Computed values

crystal  space group  system  functional  result
Mg4Te3Se  Pmm2  temperature: 600, bands: hse06, carriers: holes, doping: 19  r²SCAN's bands fitted to HSE06's (with spin-orbit coupling)  bandgap of the input band structure (HSE06 with SOC) 2.74 eV
ZnSnAsP  I212121  -  DFT-HSE06  calculated band gap 1.20 eV